## monoclinic Cu2SiS3 [Cc]
r2SCAN results
magnetization M: 0.00 Bohr magnetons per atom

## ZrTiCu(101) surface [I4mm, #107]
r2SCAN results
surface formation energy: 2.12 J/m2

## Rh7TaSe36Cl24 [P1, #1]
HSE06 results
computed electronic band gap: 1.01 eV

## NiPt(CN)6 [Fm-3m]
r2SCAN results
ΔEf: 0.32 eV per atom

## Hf2CuN(010) surface [Cmcm, #63]
PBEsol results
surface formation energy: 2.13 J/m2

## ordered GeSe0.5S0.5 [P21/m, #11]
an optimally tuned hybrid (PBE-based) results
tuned short-range Fock exchange fraction α: 24.3 %
spread of the Wannier function used for tuning: 2.91 Å²

## bismuth magnesium titanate [R3, #146]
HSE06 results
computed smallest direct band-gap energy Eg,dir: 3.98 eV
computed fundamental gap including spin–orbit effects: 3.55 eV

## YSc3O6(111) surface [Ia-3, #206]
r2SCAN results
depth of the conduction band minimum below the vacuum level in semilocal DFT: 2.26 eV
ionization potential (semilocal DFT): 6.43 eV

## ScNi2Al [Fm-3m]
r2SCAN+rVV10 results
calculated density: 5.85 g/cm³
energy relative to competing phases: -5 meV atom⁻¹
cohesion energy: 5.06 eV per atom
N(EF): 0.54 per eV per atom

## Ga16Al16BiAs31 [Fmm2, #42]
r2SCANh results
computed fundamental gap including spin–orbit effects: 1.68 eV
calculated density: 4.61 g/cm³
energy relative to competing phases: 14 meV atom⁻¹

## InSiSe3 [P-31m, #162]
HSE06 with spin-orbit coupling where it matters, at 300 K results
HSE06 hole DOS mass: 3.28 m₀

## Rb3I2Br(010) surface [Immm, #71]
r2SCAN+rVV10 results
surface formation energy: 0.15 J/m2

## arsenic triacetate [R3c, #161]
r2SCAN+rVV10 results
ΔEf: -0.66 eV per atom

## Ca5Al2Sb6 [Pbam], (120) surface
r2SCAN results
remark: perhaps lowered by a distortion
surface formation energy: 0.68 J/m2

## Ca2Ga2GeO7 [P21]
r2SCAN results
surface oxygen vacancy formation energy: 2.54 eV

## LaMo5O8(011) surface [P21/c, #14]
RPBE results
DFT-RPBE adsorption energy E_ads of H: -0.48 eV

## Sr2Pd2Bi [Immm, #71]
r2SCAN results
B0: 57 GPa

## Dy3Au4Zn2 [Amm2]
r2SCAN+rVV10 results
calculated density: 12.81 g/cm³
energy relative to competing phases: 11 meV atom⁻¹
N(EF): 0.56 per eV per atom

## Ag2BeGeSe4 [I-4, #82]
r2SCAN results
clamped-ion permittivity ε∞ computed with the r2SCAN functional: 8.06

## Sc2InSe [P63/mmc, #194]
r2SCAN results
ΔEf: -1.13 eV per atom

## BaCa7Ge16O40 [Cm]
r2SCANh results
ΔEf: -2.27 eV per atom

## ZrSn2(001) surface [Fddd, #70]
r2SCAN results
surface formation energy: 1.31 J/m2

## Cs2AgNbS4 [Fddd, #70]
G0W0@r2SCAN (with r2SCAN's spin-orbit coupling added) results
computed energy of the minimum direct gap above Eg in G₀W₀ with SO coupling: 0.12 eV

## ordered Mg0.5Zn0.5Se [Pmn21, #31]
r2SCAN results
clamped-ion permittivity ε∞ computed with the r2SCAN functional: 5.20